Simulation summary

Task: estimate the PET-MAD-S 1.6 (machine-learned potential) result for a (11-20)-oriented surface of In3GaTe4 (R-3m, #166) (4.3 Å film).
Answer: γ_surf 0.1 J/m2

Q: What does GGA-PBEsol give for a (100)-oriented surface of InAlO3 (Pnma, #62) (10.5 Å film)?
A: The γ_surf is 1.5 J/m2.